{"compound": "Ir(111) with one fcc-bound O atom per four top-layer Ir atoms (2×2 periodicity)", "system": "surface Ir atom (bonded to 9 Ir, and to Ga of the adsorbate; 1.2 Å below the adsorbate-free surface's top heavy atom; one of 2 alike) beside reacted GaEt3 (split into C2H5Ga (on Ir and O), C2H5 (on O) and C2H5 (on Ir)), surface concentration Γ = 0.98 nm⁻²", "method": "PBEsol ΔSCF on r2SCAN+rVV10 geometries", "remark": "its lab check passed, but had no case like this; other products may be lower", "iridium 4f7/2 electron binding energy below the Fermi level after calibration against a single experimental peak [eV]": 60.44, "Ir 4f7/2 BE shift from the substrate signal [eV]": -0.37}